First-principles data

compound; space group; case; method; remark; result
hydroxylated α-cristobalite SiO₂(101) (single silanols, 4.9 OH/nm²); -; "reaction O-Al(NMe2)2* + H2O → O-Al(NMe2)(OH)* + HNMe2 (co-reactant's ligand exchange; following O-H* + Al(NMe2)3 → O-Al(NMe2)2* + HNMe2; the grafted Al is bonded to one O and one OH of the surface), in-plane supercell area of 1.63 nm²"; rev-vdW-DF2//r2SCAN+rVV10; "not checked against measurements; includes a rearrangement after desorption; other bonds change too"; energy cost of releasing the product molecule from the surface into the gas phase -0.48 eV
TiSi₂(131) surface step SiHCl(ad) → SiCl(ad) + H(ad) (Strukturbericht C54, Si/Ti-terminated, cell edges a < b < c); -; -; rev-vdW-DF2; further bonds break past the saddle; "r(Si···H) of the scissile bond in the transition structure 2.22 angstrom; imaginary frequency of the transition state (magnitude, rigid slab) 518 cm⁻¹; net Bader charge of the adsorbate at the transition state -0.76 e; zero-point energy correction to the forward activation energy -0.06 eV"
4H-CSi; -; Cl-for-C substitution neighboring a Sc-for-Si substitution, 4H polytype, charge -1, spin 1/2, on the hexagonal site of C and the quasi-cubic site of Si, about C1 symmetry, nucleus: Sc with 3 C at 2.06 to 2.14 Å and 1 Cl at 2.33 Å, part of the defect, 3.7 Å from the atom with the most spin; PBEsol on HSE06 geometries; -; site spin magnetisation (Voronoi-cell integration) 0.012 electrons
Cu occupying Si sites at the coincidence-lattice interface of tetragonal MoSi₂(110) against N-terminated TiN(111); -; 1 solute per 0.71 nm², 4:9 surface unit cell match, twist angle 0.1°, TiN strain 0.9% and 0.6%; RPBE; "not checked against measurements; an idealized interface, with no sites tried inside the TiN; the solute relaxes over 1 Å off that site"; min E_seg vs. substitutional solute in bulk MoSi₂ (E_seg < 0: segregation favored) -0.29 eV
amorphous In-Ga oxide (In:Ga = 1:5); -; O atom (bonded to 3 Ga at 1.86 to 1.91 Å) (the higher in coupling of 2 such), defect-free, quenched sample 8; r2SCAN; "such values missed their lab check; a learned potential made the glass"; "NQCC C_Q for ¹⁷O 6.41 MHz; quadrupolar asymmetry parameter η_Q 0.43"
V_O–2H complex near the interface of a-La₂O₃ on a-HfO₂; -; z = 0.5 Å into amorphous HfO₂, with z = 0 at interface 1; HISS; "one site in one model; a lower structure may be missing; the passivant doesn't stay bonded at the defect; includes a wider rearrangement of the stack; its depth differs with its charge; not checked against measurements"; "total detachment energy of 2 H to free atoms, Fermi level at the valence band edge of amorphous La₂O₃ 11.25 eV; passivation energy gain relative to 2 free H atoms (positive = bound), for a midgap Fermi level in a-La₂O₃ 5.89 eV"
a-InGaO (In:Ga = 1:2); -; "O atom (bonded to 2 In and 1 Ga; to 2 In and 2 Ga without the defect; 3.37 Å from the defect) at an O vacancy (charge +2; the missing O was bonded to 3 Ga; nearest metals Ga at 1.9 Å, Ga at 2.1 Å, Ga at 2.4 Å, Ga at 3.1 Å and In at 3.3 Å)"; LAK on r2SCAN geometries; "such values missed their lab check; a learned potential made the glass"; NQCC C_Q for ¹⁷O 3.87 MHz
reaction Co(CH₂CHCH₂)(CO)₃* → Co(CO)₃* + CH₂CHCH₂* on Si-terminated CoSi₂(111) precovered with 5.4 CH₃ per nm²; -; in-plane cell area 1.49 nm²; rev-vdW-DF2; "this method missed its lab check on clean surfaces' barriers; the barrier may be far too high, as the path may not begin at the reactant's lowest pose; the surface itself rearranges; a lower path may have been missed"; E_TS relative to the gas-phase reactant 0.41 eV
Si; -; Se substitutional neighboring a Sn substitutional, charge +1, spin 1/2, about C3v symmetry, nucleus: Si with 4 Si at 2.35 to 2.36 Å, 3.7 Å from the atom with the most spin, mean of 6 alike; PBEsol on HSE06 geometries; probably depends on the cell's size; site spin magnetisation (Voronoi-cell integration) 0.012 electrons
a free-standing (100) film of 6 cation layers cut from non-polar orthorhombic (Pbcn) HfO2; -; indexed on a 4.9 × 5.7 × 5.2 Å cell, at -3% biaxial strain, bare; r2SCAN+rVV10; "not checked against measurements; it may have no barrier to the lower form; only metastable; the k-mesh can miss a band edge"; "ionization energy (IE) on the side with the higher vacuum energy 7.18 eV; ionisation energy I measured to the lower of the slab's two vacuum levels 6.94 eV; E_EA on the high-vacuum-level side of the film 3.34 eV; electron affinity χ at the face with the lower vacuum level 3.10 eV"
amorphous InGaZnO4 of low density (5.53 g/cm³); -; "O atom (neighbours Ga at 1.82 Å (which has 4 O), Ga at 1.86 Å (4 O), Zn at 2.02 Å (4 O); 2.41 Å from the defect) at an O vacancy (charge +2; the missing O was bonded to 3 Ga and 1 Zn; nearest metals Ga at 2.1 Å, Zn at 2.3 Å, Ga at 2.4 Å, Ga at 2.4 Å and Ga at 3.1 Å), 1 eV broadening, energy scale calibrated to ZnO's measured peak"; r2SCAN with a full core hole; "not checked against measurements; a learned potential made the glass"; cross-section at the top of the only O K-edge NEXAFS peak 1.11 Mb
CoSi; P2₁3; free-standing 1.77 nm thick (111) film, asymmetric slab of 28 atomic layers, Co-terminated top surface cut 0.71 Å above the next Si layer, T = 300 K, transport along [10-1]; RPBE on rescaled r2SCAN geometries; "not checked against measurements; functionals differ widely on its moments"; "ballistic Landauer conductance per width 3.00 G₀/nm; Sharvin conductance per unit area 0.129 ×10¹⁵ S/m²; bulk-normalized ballistic conductance per area 1.71; (σ/τ)/(σ/τ)_bulk at equal constant τ 1.23; majority-spin fraction of the ballistic conductance 34 %"
bare GaP(110); -; "etch step *GaCl2 + HCl(g) → *GaCl2-Cl + H (on 1 P), where Cl is shared with Ga (HCl splitting its H-Cl bond; once the site has reacted with 2 HCl), 1.25 nm² cell"; RPBE//r2SCAN+rVV10; not checked against measurements; "E_ads of the reactant prior to reaction (more negative = stronger binding) -0.10 eV; reaction energy relative to the separated reactants -0.37 eV"
a shorted capacitor of polar (Pca21) HfO2 (001) between Ti-ended TiN(111) electrodes; -; 8 cation planes thick, rock-salt TiN strained to fit the film, abrupt single-domain model, polarization counted from cubic fluorite, with 1/2 O removed and 1/2 F added for each outermost cation at its top interface; RPBE on r2SCAN+rVV10 geometries; "not checked against measurements; such voltages were far off in lab checks, mostly with the wrong sign"; built-in voltage V_bi (top minus bottom electron barrier, D = 0) -0.05 V
the gas-phase dissociation Co(CO)2(NO)(NH3) → Co(CO)2(NO) + NH3; -; -; CCSD(T)//ωB97X-D3(BJ); "not checked against measurements; some of this molecule's thresholds have a large triples correction"; bond strength (BDE, 0 K) 1.15 eV
Rh(COD)(Cp)(ads) → Rh(cyclo[CCHCHCHCH])(COD)(ads) + H(ads) on Rh(100); -; cod: 1,5-cyclooctadiene; r2SCAN+rVV10//rev-vdW-DF2; "this method puts whole depositions too far uphill; an adsorbate's ring lies on the surface, and has nearly left its metal"; energy of reaction with all species adsorbed separately -2.53 eV
isolated In adatom at the B-type step (triangular microfacet) on Ir(111); -; -; r2SCAN+rVV10; the program warned about an electronic state; "d(Ir)_min at the bottom of the step 2.78 angstrom; Bader atomic charge at the step foot 0.61 e; size of the Hirshfeld local spin moment at the step foot 0.00 μ_B"
polar o-ZrO₂ with 6.25% of the cations replaced by Sr and 3.12% of the O sites left vacant as compensation; -; ε_xx = ε_yy = -2% referred to the polar phase's (001) plane, this phase's own lowest-energy orientation, one SQS realization, Zr₃₀Sr₂O₆₂; LDA; not checked against measurements; "shortest pseudocubic lattice parameter 4.921 angstrom; b_pc (a_pc ≤ b_pc ≤ c_pc) 5.129 angstrom; length of the longest pseudocubic cell edge 5.261 angstrom"
additional F atom in a-Ru₇₀Ta₃₀; -; averaged over supercells, rate-determining saddle of the easiest path percolating through the periodic cell; r2SCAN; a learned potential made the glass; "shortest F–host distance 2.07 angstrom; F coordination number 4.3"
clean platinum (111) surface; -; "reaction OMe* + H* → MeOH (ligand's removal by adsorbed hydrogen; following MeOH → OMe* + H*), A = 1.07 nm² per surface cell"; r2SCAN+rVV10; "not checked against measurements; its electronic state is in doubt"; "forward activation energy 0.31 eV; ΔE‡_rev (adsorbed products) 0.83 eV; overall kinetic barrier for reaction and desorption (largest cumulative climb between any state and a later one) 0.70 eV"
reaction ScCp2* → Sc(cyclo[CCHCHCHCH])(Cp)* + H* on Sc/Si-terminated ScSi(010) (axes c < a < b); -; -; optB88-vdW//rev-vdW-DF2; the same calculation in rev-vdW-DF2 missed its lab check; activation energy from the adsorbed reactant 0.73 eV
α-Al₂O₃(0001) (hydroxylated, bridging OH: 15.3 nm⁻²); -; gain peak (mostly the symmetric C-H stretch of CH3 bonded to C) in the infrared difference spectrum (after less before, reacting groups only, field normal to the surface, 20 cm-1 line width) of the step Ru(dmbd)(CO)3 → Ru(dmbd)(CO)2* + CO (dmbd = 2,3-dimethylbutadiene), in-plane cell area of 1.4 nm²; r2SCAN+rVV10; "not checked against measurements; the product may have lower forms"; infrared intensity per cell of a single line as high as the gain peak 31 km/mol
CH₃C(CH₂)CH₂/RuAl(110) with mixed Al/Ru termination; -; -; r2SCAN+rVV10//rev-vdW-DF2; "the same calculation in rev-vdW-DF2 missed its lab check; the slab's lower magnetic state isn't used"; formation energy w.r.t. CH₄(g) + H₂(g) 2.43 eV
In_6/1T-SnS₂ (monolayer); -; lowest-energy structure found, unreacted with the surface; r2SCAN+rVV10; "this method missed its lab check; a larger cell may hold a lower, longer shape; rests on an intact structure that is metastable against reacting with the surface"; "cluster binding energy per atom vs. separated adatoms on the surface (positive = bound) -0.10 eV; binding energy of one atom to the rest of the adsorbed cluster, relative to an isolated adatom (positive if bound) 0.27 eV; energy released per atom on forming the adsorbed cluster from free gas-phase atoms (positive if exothermic) 2.27 eV; fragmentation energy into adsorbed clusters of 4 and 2 atoms 0.14 eV; fragmentation energy into adsorbed clusters of 3 and 3 atoms 0.09 eV"